CdZn₃Mg₄Se₈ (C2, #5)
functional: LDA
electron effective mass m*: 0.14 m₀

Hg₂Mg₅Ba (Immm, #71)
functional: r2SCAN
density of states within about 0.2 eV of the Fermi energy: 0.495 states/eV per atom

Zn₅MgSe₂Te₄ (P3m1, #156)
functional: PET-OMat-S (machine-learned potential)
polycrystalline shear modulus in the Voigt-Reuss-Hill approximation: 19.62 GPa
Young's modulus (Voigt–Reuss–Hill average): 51.16 GPa
elastic stiffness coefficient c11: 70.21 GPa
elastic stiffness coefficient c12: 32.60 GPa
elastic stiffness coefficient c13: 24.53 GPa
elastic stiffness coefficient c33: 87.43 GPa

Ni₃CoGeSi₃ (R3, #146), biaxial ε∥ = +1.5%, (0001) plane
functional: HSE06
V/N: 11.4 Å^3/atom

Al₃InNAs₃ (Pmm2, #25)
functional: HSE06
E_form: -0.49 eV per atom

lithium niobate-type magnesium titanium trioxide
functional: r2SCAN
remark: doubtful
electron effective mass m*: 1.93 m₀

cadmium hafnate (R3̄, #148)
functional: r2SCAN
computed band gap: 3.56 eV

GaIn₇Sb₈ (P4̄m2, #115), +1.6% strain applied along the [110] axis
functional: r2SCAN
V/N: 34.6 Å^3/atom

C₈H₁₀N₂ (P2₁/c, #14), at 2 gigapascals
functional: r2SCAN+D3(BJ)
computed minimum direct band gap: 6.228 eV

TiHfSi₂O₈ (P3, #143)
functional: r2SCAN
E_form: -3.21 eV per atom

orthorhombic BaSi2 (Pnma), +1.5% biaxial strain in the (010) plane, other dimensions held
functional: B1WC
computed band gap: 1.61 eV
measured: unstrained BaSi2 (Pnma): band gap = 1.3 eV

Au₅Ta (P6̄2m, #189)
functional: EAM (force field)
V/N: 17.5 Å^3/atom

BiSn₂SbTe₅ (P1, #1)
functional: r2SCAN
E_form: -0.19 eV per atom

Zr2WAl (P4/mmm), on the lattice of Ti2WAl
functional: r2SCAN
elastic Debye temperature θD: 383.5 K

C₂₄H₂₈N₂O₄ (C2/c, #15), at 3 gigapascals
functional: mTASK
computed band gap: 1.91 eV

TiW₂SiC₄ (P3m1, #156)
functional: PET-MAD-S 1.6 (machine-learned potential)
elastic stiffness coefficient c44: 64.20 GPa
ν_VRH: 0.343
polycrystalline longitudinal sound velocity: 5.984 km s⁻¹
polycrystalline shear wave velocity: 2.929 km s⁻¹
elastic Debye temperature θD: 425.8 K